DFT results

Measurements on LiB3O5 (Pna21) find an optical gap of 8.0 eV (single crystal, absorption edge at 155 nm). At the r2SCAN level, LBO (LiB3O5) shows a theoretical electronic band gap of 7.17 eV.